Simulation summary

formula, symmetry, theory, formation energy from the elements [eV atom⁻¹]
ZnCuCo4S8, F-43m, PET-OMat-S (machine-learned potential), -0.47